Calculated properties

amorphous SiO2 surface bearing 4.1 OH groups per nm², tricarbonyl(1,3-cyclohexadiene)ruthenium adsorbed on a full inhibitor layer of bis(dimethylamino)dimethylsilane (bound by SiMe2(NMe2)2 + H* → SiC4H12N* + C2H7N; 2.1 per nm²), less one molecule per cell,, slab cell with a surface area of 1.45 nm²
functional: transition-state theory on rev-vdW-DF2//r2SCAN+rVV10
remark: not checked against measurements; one patch of a glass that a learned potential made; the reference layer relaxed to a lower form; the slab has a lower form; with estimated vibrations
log10 of the rate constant of molecular desorption in s⁻¹ (150 °C): 11.8